First-principles data

Calculations on the intermetallic Sc3Pd2Cu (110) surface (P4/mmm, no. 123) (6.9 Å slab) with DFT (PBEsol) yield a surface energy of 1.39 J/m2.